Computed values

niobium diboride in P6/mmm, hexagonal, diffusion of interstitial O, in the fastest direction, within the (001) plane, under 1 bar each of H2O and H2, as if the solution stayed dilute and no compound formed / PBEsol + harmonic transition-state theory on rescaled r²SCAN geometries and vibrations (remark: not checked against measurements; the real crystal is probably full of vacancies, unlike this ideal one) / log10 P (permeability in atoms/m/s, T = 100 °C): -50.0 / log10 P (permeability in atoms/m/s, T = 400 °C): -18.8 / log10 P (permeability in atoms/m/s, T = 800 °C): -4.3
supported 2-atom Co cluster on adsorbate-free C54-TiSi2(001), lowest form found, including any reaction with the surface / r²SCAN+rVV10 (remark: this method missed its lab check; may include a change of the surface itself; it reacts with the surface, and a lower structure may well be missing; the thin slab distorts; the surface is metastable, as it has a lower form) / binding energy per atom relative to isolated adatoms (positive = bound): 0.01 eV / per-atom atomization energy of the supported cluster, to free atoms and the bare surface: 5.32 eV
diffusion of the interstitial O along the metastable form of the Σ5 (310)[001] symmetric tilt grain boundary in θ-CuAl2 / GGA-PBEsol (remark: not checked against measurements; metastable, as the host can rebuild around the defect) / energy of the defect at the boundary minus that of the same defect in bulk CuAl2: -0.26 eV
wurtzite AlN in P63mc, Sr on Al's site, charge +2, spin 3/2, about Cs symmetry, nucleus: Al with 4 N at 1.87 to 1.92 Å, 1.92 Å from the atom with the most spin / DD-PBE0 on HSE06 geometries (remark: the ground state is unsure) / quadrupole coupling constant C_Q(²⁷Al): 7.80 MHz / atomic spin population (Voronoi partitioning): -0.005 electrons
BN in F-43m, C on N's site next to interstitial H, charge 0, Cs symmetry / PBEsol at r²SCAN's lattice / d(H–C) at the defect: 1.093 Å
added carbon atom in amorphous W4N, in one cell, at the most stable site, with nearby atoms W 2.05, W 2.06, W 2.15, W 2.17, W 2.31, W 2.36 Å away, without zero-point energy / PBEsol on rescaled r²SCAN geometries (remark: not checked against measurements; the glass itself settled at a site, which makes this unsure; a cell of the glass isn't fully settled; a most stable site has a host atom moved to another place, and a lower one may have been missed; a learned potential made the glass) / ΔE_sol per atom at the most stable site, referenced to diamond: -0.75 eV
hydroxylated α-Al2O3(1-102), with 4.1 terminal OH and 4.1 bridging OH per nm², after replacing 8.2 OH per nm² by Cl, reaction OH(surface) + 1/2 Cl2(g) → Cl(surface) + 1/2 O2(g) + 1/2 H2(g), 1.22 nm² cell / RPBE//r²SCAN+rVV10 (remark: not checked against measurements; a rebuilt layer, which a real surface needn't reach; the starting surface has a lower form) / avg. reaction energy, zero to current coverage: 1.63 eV
amorphous mixed oxide of indium, gallium and zinc in the atomic proportions 3:2:1, O atom (bonded to 3 In; 2.94 Å from the defect) at an O vacancy holding two H (charge +2; as one H on metal and a hydroxyl; the missing O was bonded to 2 In and 2 Ga; nearest metals Ga at 1.7 Å, In at 2.3 Å, In at 2.4 Å, Ga at 2.6 Å and In at 3.5 Å) / r²SCAN (remark: such values missed their lab check; a learned potential made the glass) / ¹⁷O quadrupolar coupling constant C_Q: 5.77 MHz / η_Q: 0.33
alpha-calcium fluoride, La-O pair (La(Ca)–O(F)), in its lowest form at each charge / HSE (remark: not checked against measurements) / defect relaxation volume for q = 0: 10.4 Å³ / strain derivative of the formation energy in charge state 0 under tensile biaxial strain in the (001) plane: -80 meV/% / ∂E_form/∂ε for [110] uniaxial loading with free lateral relaxation, tensile strain positive, charge 0: -21 meV/%
orthorhombic antipolar Hf0.5Zr0.5O2 (space group No. 61, Pbca) containing scandium on 12.5% of its cation sites and charge-balancing oxygen vacancies on 3.12% of its O sites, clamped to the polar phase's (001) plane at +2% biaxial strain, in its own lowest orientation, one quasi-random Hf14Zr14Sc4O62 cell / HSE06 on r²SCAN+rVV10 geometries (remark: not checked against measurements) / calculated VBM–CBM gap (counting any defect levels): 5.23 eV
gaseous CoO(OH), name: hydroxooxocobalt / G0W0@ωB97X-D3(BJ)//ωB97X-D3(BJ) (remark: not checked against measurements) / binding energy of occupied level 7 counted down from the HOMO, degenerate levels counted once: 12.0 eV / binding energy of occupied level 8 counted down from the HOMO, degenerate levels counted once: 12.3 eV / binding energy of occupied level 9 counted down from the HOMO, degenerate levels counted once: 12.3 eV / binding energy of occupied level 10 counted down from the HOMO, degenerate levels counted once: 13.1 eV / binding energy of occupied level 11 counted down from the HOMO, degenerate levels counted once: 14.0 eV / binding energy of occupied level 12 counted down from the HOMO, degenerate levels counted once: 14.6 eV
gas-phase protolysis Pt(CH3)2(NH2)Cp + NH3 → Pt(CH3)(NH2)2Cp + CH4 / transition-state theory with Eckart tunneling on PBE0-D3(BJ)//ωB97X-D3(BJ) (remark: the same calculation in ωB97M-V missed its lab check on rates) / log10 of the high-pressure-limit rate constant (cm³ molecule⁻¹ s⁻¹) at 100 °C: -35.6 / log10 of the high-pressure-limit rate constant (cm³ molecule⁻¹ s⁻¹) at 200 °C: -31.1 / log10 of the high-pressure-limit rate constant (cm³ molecule⁻¹ s⁻¹) at 300 °C: -28.1 / log10 of the high-pressure-limit rate constant (cm³ molecule⁻¹ s⁻¹) at 400 °C: -26.0
Ge–Si bond scission in aqueous GeH(SiH3)(OH)-SiH3, a molecular model of SiGe, by H2O with the aid of H3PO4, 3 further explicit waters, etchant at 1 mol/L, direct path with no adduct / ωB97M-V/SMD//B3LYP-D4 (remark: this method missed its lab check; in ωB97M-V/SMD it lies below a neighboring minimum, so is no barrier from that side) / Gibbs free energy change from the isolated reactants to the second transition state (hydrogen transfer) at 25 °C: 166.1 kJ mol⁻¹ / G(TS3, 2 H transfers) − ΣG(isolated reactants) at 25 °C: 161.5 kJ mol⁻¹
SiO2 on Si(001), Si dangling bond (backed by three Si, a model of the Pb1 centre) near the interface, 0.6 Å into the Si from interface 2, total charge 0, reaction: Si-H + H2S → Si-SH + H2 / r²SCAN+rVV10 + transition-state theory with a kT/h prefactor (remark: one path at one site in one model; the reactants have a lower arrangement; not checked against measurements) / order of magnitude, log10(k/s⁻¹), of the forward rate with zero-point vibrational energy correction at 125 °C: -3.2 / order of magnitude, log10(k/s⁻¹), of the forward rate with zero-point vibrational energy correction at 400 °C: 3.6
indium gallium oxide (amorphous, 2 In per 1 Ga), In atom (bonded to 6 O at 2.10 to 2.24 Å), defect-free, quenched sample 3 / r²SCAN (remark: such values missed their lab check, which had only other elements; a learned potential made the glass) / C_Q(¹¹⁵In): 119 MHz / η_Q: 0.30
Si(110):H (1 H per top Si), etch step (*Si)(*SiH)2Si• + F2(g) → (*Si)(*SiH)2SiF + F(g) (the dangling bond taking F from F2), 1.25 nm² cell / rev-vdW-DF2//r²SCAN+rVV10 (remark: r2SCAN+rVV10 missed its lab check on barriers; no saddle was found; other bonds change too; semilocal DFT tends to lower or remove radicals' barriers) / maximum energy increase from any state to any later state along the reaction path, counting desorption: 3.80 eV
indium zinc oxide (amorphous, 1 In per 1 Zn), O atom (bonded to 2 In and 2 Zn; 3.12 Å from the defect) at an O vacancy holding one H (charge -1; as H on metal; the missing O was bonded to 1 In and 2 Zn; nearest metals Zn at 1.7 Å, In at 1.9 Å, Zn at 2.0 Å, Zn at 3.1 Å and Zn at 3.4 Å) / HSE06 on r²SCAN geometries (remark: such values missed their lab check; a learned potential made the glass; it may ionize in a larger cell; metals trap two of the electrons, and in HSE06 such forms are almost never as stable as charge +1) / ¹⁷O quadrupolar coupling constant C_Q: 2.68 MHz
reaction Al(C2H5)* → Al* + C2H5* on Al-terminated Al3Ti(110) precovered with 10.7 C per nm², 1.4 nm² cell / harmonic transition-state theory on r²SCAN+rVV10//rev-vdW-DF2 (remark: the same calculation in rev-vdW-DF2 missed its lab check on clean surfaces' barriers; the surface itself rearranges; the layer has a lower arrangement that the search missed; may include a further rebuilding of the surface) / log10 of the rate constant of the forward reaction in s⁻¹ at 200 °C: 5.5 / log10 of the rate constant of the forward reaction in s⁻¹ at 300 °C: 6.7 / log10 of the rate constant of the forward reaction in s⁻¹ at 400 °C: 7.5
indium zinc oxide (amorphous, 5 In per 1 Zn), O atom (bonded to 2 In and 1 Zn; 2.79 Å from the defect) at an O vacancy (charge +2; the missing O was bonded to 2 In and 2 Zn; nearest metals Zn at 2.3 Å, In at 2.4 Å, In at 2.4 Å, Zn at 2.7 Å and In at 3.8 Å) / r²SCAN (remark: such values missed their lab check; a learned potential made the glass) / ¹⁷O quadrupolar coupling constant C_Q: 4.79 MHz / η_Q: 0.45
HCl adsorbed at the bare (110) facet of IrO2, coverage 0.83 per nm², reacted: split into Cl (on Ir) and H (on O), 1 Cl-H bond opened / RPBE (remark: the thin slab distorts) / length of the shortest adsorbate-to-surface Cl-Ir bond: 2.33 Å
amorphous Al2O3 between Mo(110) electrodes with 6.2 more O per nm², Al atom (bonded to 3 O at 1.72 to 1.77 Å and 1 C at 1.89 Å; bonded to the added C; 2.8 Å into the amorphous Al2O3 from the electrode's outer plane) at C on O's site (0.9 Å outside the electrode's outer plane) in a stack / LAK ΔSCF on r²SCAN geometries (remark: atoms' shifts narrowly missed their lab check; one small model of the interface; the stack has a lower, rebuilt form; includes a wider rearrangement of the stack; atoms move off their sites; the oxide's binding energies are probably too high) / Al 2p core-electron binding energy (CEBE) from the Fermi level, with one-line calibration to experiment: 73.57 eV
gaseous Si(nPr)F2, name: difluoro(propyl)silicon / binary-encounter-Bethe (BEB) theory on G0W0 levels//ωB97X-D3(BJ) (remark: not checked against measurements) / ionization rate constant K_iz for Maxwellian electrons at T_e = 2 eV: 2.2e-16 m³/s / ionization rate constant K_iz for Maxwellian electrons at T_e = 3 eV: 1.9e-15 m³/s / ionization rate constant K_iz for Maxwellian electrons at T_e = 5 eV: 1.4e-14 m³/s / ionization rate constant K_iz for Maxwellian electrons at T_e = 10 eV: 8e-14 m³/s
reaction Al(Me-amd)(CH3)2* → Al(Me-amd)(CH3)* + CH3* on Al/Cu-terminated η2-CuAl(001) (axes b < c < a), Me-amd: N,N'-dimethylacetamidinate / optB88-vdW//rev-vdW-DF2 (remark: this method puts whole depositions too far uphill) / reaction energy with each species adsorbed separately: -0.75 eV
dissociation of SiH3N(CH3)2* into SiH2N(CH3)2* and H* on the Si-terminated (112) surface of tetragonal WSi2 precovered with 14.5 Si/nm², 1.24 nm² cell / rev-vdW-DF2 (remark: this method missed its lab check on clean surfaces' barriers; the search may have missed a lower arrangement of the layer; it binds differently on the clean surface) / transition-state energy relative to that on the clean surface, both referenced to the gas phase: 0.57 eV
CHCCHCHCO(ads) on Ir(100) / r²SCAN+rVV10//rev-vdW-DF2 (remark: the same calculation in rev-vdW-DF2 missed its lab check) / formation energy taking CH4(g), H2O(g) and H2(g) as reference states: 4.61 eV
clean Si(001)-(2×1) surface, ε_xx = ε_yy = +1.5%, neutral In atom on Si's site, 2.44 nm² cell / HSE06-D3(BJ)//r²SCAN+rVV10 (remark: r2SCAN+rVV10 missed its lab check; a bare dimer is flat rather than buckled in some state; its electronic state is in doubt; may include the trapping of the dopant's carrier; on this stretched face a flat dimer may be lower) / layer-9-to-top-layer segregation energy, negative values favour segregation: -1.75 eV / segregation energy from layer 9 to layer 3 (between dimer rows), negative if favorable: -0.75 eV / segregation energy from layer 9 to layer 4 (between dimer rows), negative if favorable: -0.55 eV / segregation energy from layer 9 to layer 6, negative if favorable: -0.10 eV
ZrN in Fm-3m, randomly placed Mo atoms on Zr sites, 2.9 per 100 lattice sites, or 6% of the Zr sites / GGA-PBEsol / typical d_NN(Mo–Mo): 4.89 Å / typical nearest-neighbor distance from Mo to Zr: 3.08 Å / typical nearest-neighbor distance from Mo to N: 2.24 Å / typical d_NN(Zr–Zr): 3.17 Å / typical nearest-neighbor distance from Zr to N: 2.25 Å / typical d_NN(N–N): 3.18 Å
NbAl3 in I4/mmm, Sn migration by the vacancy mechanism, on Al's site, paired with a vacancy of Al / optB86b-vdW on r²SCAN geometries (remark: not checked against measurements; activation energies built on it missed their lab check) / migration energy in the (001) plane: 0.92 eV / upper bound on the 3D migration barrier: 1.58 eV / energy of the highest solute–vacancy exchange transition state above the lowest-energy solute–vacancy pair: 0.82 eV
gas-phase protolysis Ru(MeCp)2 + CH3OH → Ru(CH3O)(MeCp) + MeCpH, MeCpH: 1-methylcyclopentadiene / r²SCAN-D4//ωB97X-D3(BJ) (remark: the same calculation in ωB97M-V missed its lab check on activation energies; the saddle lies below the separated products) / singlet TS enthalpy relative to isolated reactants (T = 298 K): 158.6 kJ mol⁻¹
CH4(ads) on Mo3Si(110) (Si-term., 7.4 CH3/nm² preadsorbed), 1.35 nm² cell / r²SCAN+rVV10//rev-vdW-DF2 (remark: the same calculation in rev-vdW-DF2 missed its lab check on clean surfaces; the layer has a lower arrangement that the search missed) / binding energy to the surface (negative if bound): -0.13 eV / ΔE_ads relative to the clean surface (positive = weaker adsorption): 0.04 eV
pristine Au(111), ordered monolayer of the phosphonic acid C12H11O3P (R-PO(OH)2 → RPO3H* + ½ H2, R = biphenyl-4-yl) / BEEF-vdW on rev-vdW-DF2 geometries (remark: not checked against measurements; without the herringbone reconstruction; a small difference, which magnifies errors) / incremental reaction energy per added molecule (3.43 → 3.92 nm⁻², negative if exothermic): 0.2 eV / incremental reaction energy per added molecule (3.92 → 4.58 nm⁻², negative if exothermic): -0.5 eV
bare α-quartz SiO2(0001), closed by siloxane bridges, etch step (*O)2SiF2 + HF(g) → (*O)SiF3 + *OH (HF breaking the Si-O back bond; once the site has reacted with 2 HF), 1.44 nm² cell / transition-state theory on HSE06-D3(BJ)//r²SCAN+rVV10 (remark: r2SCAN+rVV10 missed its lab check on barriers) / log10(r/s⁻¹) for barrier crossing per vacant site from the gas at 1 Torr and 25 °C: -9.6 / log10(r/s⁻¹) for barrier crossing per vacant site from the gas at 1 Torr and 250 °C: -4.8 / log10(r/s⁻¹) for barrier crossing per vacant site from the gas at 1 Torr and 600 °C: -2.1 / log10 k (k in s⁻¹, reaction from the adsorbed state, 25 °C): -3.6 / log10 k (k in s⁻¹, reaction from the adsorbed state, 250 °C): 2.5